DFT results

Formula & Symmetry & Method & Volume [Å³/atom] \\
\hline
Ni$_6$CuIn$_2$Au$_3$ & Pmm2 & DFT (PBEsol) & 15.4 \\